Simulation summary

At the PBEsol + dilute-defect thermodynamics level, titanium monosilicide (TiSi) (Pnma, orthorhombic) (Si excess of 0.2 at.%) (remark: the same calculation in r2SCAN missed its lab check on diffusion in compounds) shows an effective activation energy for Si vacancy-mediated diffusion along the a axis at 300 °C (formation + migration) of 6.88 eV, an effective activation energy for Ti vacancy-mediated diffusion along the a axis at 300 °C (formation + migration) of 4.26 eV, an effective diffusion activation energy parallel to a at 300 °C, divacancy mechanism, including formation and migration terms of 5.74 eV and an effective diffusion activation energy Ea at 300 °C, Si self-interstitial mechanism, a direction, sum of formation and migration energies of 3.16 eV.
According to HISS, the O-site F dopant in low-density a-InGaZnO4 (5.53 g/cc) (O site with Zn–O = 1.96 Å and In–O = 2.05, 2.07 Å before defect formation) (remark: a learned potential made the glass; not checked against measurements; one site in one model; the ion has left its site, so it's more like an interstitial near a neutral vacancy) has a charge-state transition level (+1/−1) under the CBM of 0.20 eV.
At the r2SCAN ΔSCF on r2SCAN+rVV10 geometries level, a surface Ru atom (bonded to 12 Ru; 2.1 Å below the surface's top heavy atom; one of 16 alike) of Ru(0001), with a full layer of H in fcc hollows shows a Ru 3d5/2 binding energy (referenced to the Fermi level, calibrated to one measured line) of 280.10 eV, a Ru 3d5/2 binding energy shift relative to the substrate peak of 0.10 eV, a Ru 3d5/2 BE shift from the substrate line (initial-state part only) of 0.12 eV and a final-state (screening) contribution to the Ru 3d5/2 binding energy shift from the substrate line of -0.02 eV.
According to ωB97X-D3(BJ), gaseous Zr(O)H⁺ (singlet, cation of: hydridooxozirconium) has a r(Zr-O) of 1.677 Å, a r(Zr-H) of 1.804 Å and an angle between the Zr–H and Zr–O bonds of 101 °.
According to ωB97M-V//ωB97X-D3(BJ), the gas-phase reaction MoOCl4 + SiH(OSiH3)3 → MoO(Si(OSiH3)3)Cl3 + HCl (second reactant: a molecular model of a hydride; surface modeled: silica) (remark: not checked against measurements; a species has a lower, rearranged form) has a ΔH of reaction at 298 K of 7.0 kJ/mol, a ΔrG(100 °C, 1 bar) of 19.7 kJ/mol, a ΔrG(200 °C, 1 bar) of 22.9 kJ/mol, a ΔrG(300 °C, 1 bar) of 25.9 kJ/mol and a ΔrG(400 °C, 1 bar) of 28.8 kJ/mol.
At the ωB97M-V with measured sublimation enthalpies and rev-vdW-DF2's formation energy of the solid level, the reaction Ir(C2H4)2Cp(g) + 1/2 [Al(N(CH3)2)3]2(g) → IrAl(s) + 2/3 CpH(g) + 3 CH3NCH2(g) + 8/3 C2H4(g) + 1/3 CH4(g) (remark: this method missed its lab check) shows a reaction enthalpy at 298 K of 3.15 eV.
At the ωB97M-V//ωB97X-D3(BJ) level, the gas-phase dissociative electron attachment e⁻ + AlCl2(NHMe) → AlCl2⁻ + NHMe (remark: not checked against measurements) shows a minimum energy thermochemically required for the reaction at 0 K of 1.89 eV.
At the B3LYP-D4/C-PCM with 12 explicit outer waters level, [Hg(C2H5NO2)(OH)(H2O)]⁺ in aqueous solution (seesaw, singlet, ligand bound by 1 amine N and 1 carboxyl O, protonated at carboxyl O; ligand, in any protonation state: glycinate) shows a Hg–N(ligand amine) distance (mean) of 2.117 Å, a ⟨r(Hg–O_carboxyl)⟩ of 2.690 Å, an average Hg–OH bond length of 2.027 Å, a mean Hg–O(aqua) distance of 2.708 Å, a count of donated hydrogen bonds to outer-sphere water of 6 and a hydrogen-bond number NHB (donor: outer waters, acceptor: solute) of 4.
According to r2SCAN on r2SCAN+rVV10 geometries, the reaction Si-CH3 + HBr → Si-Br + CH4 of one molecule with one Si-CH3 bond in hydrogenated amorphous silicon carbonitride (SiCN:H) with 39% H (modelled as Si36N22C28H54) (at one 1.88 Å bond picked for a low transition state, with the attacked Si bonded to 1 N and 3 C, and the leaving C to 3 H and 1 Si at angles of 106°, 112° and 116° to the bond) (remark: the same calculation in r2SCAN+rVV10 missed its lab check on reaction energies; the glass is a bond-switching model) has a ΔE_rxn (vs. free molecule + empty glass, by-product removed to the gas phase, negative = favourable) of -1.09 eV.
According to rev-vdW-DF2//r2SCAN+rVV10, the reaction O-H* + Hf(NMe2)4 → O-Hf(NMe2)3* + HNMe2 (first ligand exchange) on OH/H-terminated Ge(100)-(2×1), one of each per dimer, with all OH groups on the same side of the dimer row (in-plane supercell area 1.28 nm²) (remark: not checked against measurements) has a binding energy before reaction (negative if bound) of -1.11 eV, a reaction energy from separated reactants to separated products of -1.33 eV, an E_rxn with the gaseous product still adsorbed, relative to the separated reactants of -2.40 eV and a desorption energy of the volatile product of 1.07 eV.
According to r2SCAN ΔSCF on r2SCAN+rVV10 geometries, an O atom (bonded to H and C; donating an H bond to F) of intact adsorbed HCOOH on F-terminated m-HfO2(-111) (18.3 F nm⁻²) (coverage 0.76 × 10¹⁴ cm⁻²) (remark: not checked against measurements; the surface is metastable, as it has a lower form; a bond of the surface opens) has a ΔBE(O 1s) vs. O bonded to H and C in HCOOH(g) of 0.22 eV, an initial-state part of the O 1s shift (relative to O bonded to H and C in gaseous HCOOH) of 1.73 eV and a final-state (screening) part of the O 1s shift (relative to O bonded to H and C in gaseous HCOOH) of -1.51 eV.
At the rev-vdW-DF2 level, Mo((CH3)3CN)2(N(CH3)2)2 adsorbed on Mo/Si-terminated tetragonal MoSi2(110) shows a max. C-N bond length (adsorbate) of 1.50 Å and a C–H bond length in the adsorbate of 1.16 Å.
At the transition-state theory on r2SCAN+rVV10 level, the reaction MoF6 → MoF6* (between the inhibitors) at a full inhibitor layer of bis(dimethylamino)dimethylsilane (bound by SiMe2(NMe2)2 → SiC4H12N* + C2H6N*; 1.1 per nm²), less one molecule per cell, on clean TiN(100) (1.78 nm² periodic slab, gas held at 10 Pa) (remark: not checked against measurements; a lower path may exist; from a constrained structure, not a true saddle; the top may be a constrained point on the way into the layer; with estimated vibrations) shows a log10 of the prefactor of the reaction from the adsorbed state in s⁻¹ at 400 °C of 14.6 and a log10 of the forward rate constant from the adsorbed state (s⁻¹) at 400 °C of -16.7.
According to r2SCAN-D4//ωB97X-D3(BJ), the gas-phase dissociation dmp → (CH3)2NCH2CHCH2 + H (parent molecule: 3-dimethylaminopropyl radical) (remark: not checked against measurements) has a BDE(0 K) of 1.60 eV.
At the harmonic transition-state theory on r2SCAN+rVV10//rev-vdW-DF2 level, the reaction SiOC(CH3)(CHC(CH3)(O))* → acac* + Si* on Ni/Si-terminated NiSi(111) (acac: acetylacetonate) (remark: the same calculation in rev-vdW-DF2 missed its lab check on barriers; the surface itself rearranges; the barrier may be too low, as DFT didn't follow the whole path) shows a log10 of the rate constant of the forward reaction in s⁻¹ at 200 °C of 8.5, a log10 of the rate constant of the forward reaction in s⁻¹ at 300 °C of 9.2, a log10 of the rate constant of the forward reaction in s⁻¹ at 400 °C of 9.7 and a log10(k_rev/s⁻¹) at 300 °C, per site at unit coverages of 2.8.
At the a mean-field microkinetic model on RPBE//rev-vdW-DF2 (worse than guessing on published processes) level, thermal ALD of Mo on Mo(110) from MoH2(EtCp)2, then chd (doses: 10 Pa for 2 s then 100 Pa for 10 s, with 5 s purges, chd: 1,3-cyclohexadiene) (remark: this model missed its lab check; the precursor already loosens a ligand as it lands; the model has no sink for the precursor's carbon, so any that stays limits growth; no growth of Mo, with solid Mo2C favoured; that may be false, as this functional puts deposition too far uphill) shows a net areal density of Mo atoms added per cycle at 100 °C of 0.00 atoms/nm².
At the r2SCAN meta-GGA level, the anion-centered coherent twin boundary (CTB) on (111) in tantalum(IV) carbide (TaC) (Fm-3m, cubic) (remark: not checked against measurements) shows a fault energy per unit area of 492 mJ/m².
According to r2SCAN+SOC + Boltzmann transport with a constant mean free path, intermetallic Lu3Pd4 (R-3, rhombohedral) (cell and coordinates from the r²SCAN meta-GGA) (remark: not checked against measurements) has an orbital MR (B ⊥ I, Bλ = 100 T nm, three-axis average) of 2.4 %, an orbital MR (B ⊥ I, Bλ = 1000 T nm, three-axis average) of 55 %, an orbital Δρ/ρ (B ∥ I, three-axis average, Bℓ = 100 T nm) of 1.1 % and an orbital Δρ/ρ (B ∥ I, three-axis average, Bℓ = 1000 T nm) of 25 %.
At the r2SCAN meta-GGA level, a freestanding 3.93 nm thick membrane with (100) surface orientation, made of copper (Cu) (Fm-3m, cubic) (22 monolayers) (remark: this method missed its lab check on elements' work functions) shows a WF of 4.53 eV.
At the r2SCAN meta-GGA level, a Ga atom (bonded to 5 O; to 4 O without the defect; 3.61 Å from the defect) at interstitial H (charge +1; as a hydroxyl; nearest metals Ga at 2.4 Å, Ga at 2.5 Å, Ga at 2.8 Å, Ga at 2.8 Å and In at 3.2 Å) in amorphous In-Ga-Zn-O (In:Ga:Zn = 2:3:1) (remark: not checked against measurements; a learned potential made the glass; without the cell's charged background, about 0.2 eV higher per unit of positive charge; with the core hole its sign may differ) shows a Ga 1s binding energy shift in the initial-state approximation, relative to the Ga mean in the pristine film of 0.17 eV and a Ga 1s binding energy shift in the initial-state approximation, relative to the same atom without the defect of 0.04 eV.
According to CCSD(T)//ωB97X-D3(BJ), gaseous CF2=C=CF2 (name: tetrafluoroallene) (remark: not checked against measurements) has a vertical detachment energy of the anion of 1.89 eV.
According to LC-ωPBE-D3(BJ)/SMD//B3LYP-D4 with no outer waters and a literature proton hydration energy, the aqueous half-reaction [MoO3(OH)]⁻ + 2 H2O + e⁻ ⇌ [MoO(OH)5]²⁻ (remark: the same calculation in ωB97M-V/SMD missed its lab check; the method's mean absolute error on like measurements is 0.44 V) has a standard electrode potential relative to the standard hydrogen electrode (SHE) of -1.50 V.
According to ωB97M-V//ωB97X-D3(BJ) (ωB97X-V for some structures), the gas-phase oxidative addition Ru(cymene) + NH3 → RuH(cymene)(NH2) (cymene: p-cymene) (remark: this method missed its lab check on transition metals' reaction enthalpies) has a ΔH of reaction at 298 K of -163.7 kJ/mol, a ΔrG(100 °C, 1 bar) of -99.4 kJ/mol, a ΔrG(200 °C, 1 bar) of -82.0 kJ/mol, a ΔrG(300 °C, 1 bar) of -64.7 kJ/mol and a ΔrG(400 °C, 1 bar) of -47.6 kJ/mol.
At the a collision-limit estimate on r2SCAN-D4//PBE0-D3(BJ) level, the gas-phase reaction BiH2(SMe) → BiH2 + SMe (remark: not checked against measurements) shows a maximum possible log10 k∞ at 200 °C, k∞ in s⁻¹ of -4.4, a maximum possible log10 k∞ at 300 °C, k∞ in s⁻¹ of -0.6 and a maximum possible log10 k∞ at 400 °C, k∞ in s⁻¹ of 2.1.
At the rev-vdW-DF2 level, CHC(CH)N* → CHCCH* + N* on the Si-terminated CoSi2(111) surface (remark: the surface itself rearranges; a much lower path may exist) shows a stretched C-N bond length in the TS geometry (bond breaking) of 2.06 Å, an imaginary frequency of the transition state (magnitude, rigid slab) of 413 cm⁻¹, a Bader charge on the adsorbate in the transition state (net) of -3.20 e and a zero-point vibrational energy correction to the forward reaction barrier of -0.08 eV.
At the RPBE + transition-state theory with r2SCAN vibrations level, adsorbed atomic Si on Rh/Si-terminated RhSi(100) (B20 structure) (without reconstruction, thermodynamically most stable termination) (remark: the same calculation in r2SCAN missed its lab check on pure metals' adatoms) shows a log₁₀ D for surface migration of the defect along the slower of two orthogonal directions at 300 °C (D in cm²/s) of -7.1, a log₁₀[δs Ds/(cm³ s⁻¹)] for surface mass transport at T = 100 °C along the slower of two perpendicular surface axes, stoichiometric bulk composition of -31.1, a log₁₀[δs Ds/(cm³ s⁻¹)] for surface mass transport at T = 300 °C along the slower of two perpendicular surface axes, stoichiometric bulk composition of -23.4 and a log₁₀[δs Ds/(cm³ s⁻¹)] for surface mass transport at T = 400 °C along the slower of two perpendicular surface axes, stoichiometric bulk composition of -21.2.
According to r2SCAN+rVV10, a neutral Zn atom on Ga's site in H-covered GaP(001)-2×2 (one H on each dimer, 1.18 nm² cell) (remark: this method missed its lab check) has a segregation energy from the tenth atomic layer to the second atomic layer (negative if favourable) of -0.16 eV, a segregation energy from the tenth atomic layer to the fourth atomic layer (negative if favourable) of -0.16 eV, a segregation energy from the tenth atomic layer to the sixth atomic layer (negative if favourable) of 0.03 eV and a segregation energy from the tenth atomic layer to the eighth atomic layer (negative if favourable) of -0.01 eV.
At the r2SCAN+rVV10 level, the band of the antisymmetric Si-Cl stretch of Cl bonded to Si (one mode per cell) at the reacting site after the step SiHCl3(g) → SiHCl2* + Cl* (at two bonded surface atoms (bare Si and bare Si)) on (110)-oriented silicon with hydrogen surface termination outside the reaction site (1.3 nm² per periodic cell) (remark: the product may have lower forms) shows a mean bond length ⟨r⟩ of the stretching bonds of 2.053 Å and a Cartesian spring constant between the bonded atoms along the internuclear axis of 14.5 eV/Å².
At the PBEsol on r2SCAN+rVV10 geometries level, wz-ZnO with V_O at the 180° DW on (10-10) (zigzag IDB*, defect charge +2 e, 1 defect/101 Å² of domain wall) (remark: not checked against measurements; uncorrected for its images' field, which can attract the wall) shows a binding energy between defect and domain wall, Eb > 0 for attraction of 0.252 eV and a magnitude of ΔE between the domains on either side of the wall of 0.000 eV.
At the rev-vdW-DF2 on r2SCAN+rVV10 geometries level, one Ta atom on free-standing monolayer 1H-MoS2 with Re in place of one Mo (remark: the same calculation in r2SCAN+rVV10 missed its lab check) shows a penetration transition-state energy vs. free atom of -3.16 eV and a transition-state energy for passing through the sheet, relative to an adatom on the pristine sheet of 0.00 eV.
According to B3LYP-D4/C-PCM, the fourth transition state in the aqueous cleavage of the Si-O bond of Si(OH)2F-OSiH3 (a cluster model of SiO2) by water (helped by NH4⁺) (3 further explicit waters, etchant at 1 mol/L, associative path; at this point: Si-O breaks) has a Si(central)–O(leaving) bond length of 2.188 Å and a magnitude of the imaginary wavenumber of 111 cm⁻¹.
At the HSE06 on r2SCAN geometries level, an In atom (bonded to 5 O at 2.08 to 2.28 Å) in amorphous In-Ga-Zn oxide (In:Ga:Zn = 2:2:1) (defect-free, quenched sample 1) (remark: such values missed their lab check, which had only other elements; a learned potential made the glass) shows a nuclear quadrupole interaction constant C_Q(¹¹⁵In) of -264 MHz.